With r²SCAN+rVV10, we obtain for RaPbO3 (Pm-3m) a magnetic moment of 0.00 μB per atom.